At the DD-PBE0 on HSE06 geometries level, Si on La's site next to a vacancy of La in hexagonal La2O3 (P-3m1) (charge -1, spin 1/2, about C1 symmetry, nucleus: La with 7 O at 2.35 to 2.99 Å, 4.15 Å from the atom with the most spin) (remark: this charge is never the stable one; the isotropic part lacks core polarization) shows an isotropic HFCC for lanthanum-139 of 1.77 MHz and an anisotropic ¹³⁹La hyperfine coupling constant b (A∥ = a + 2b) of 2.80 MHz.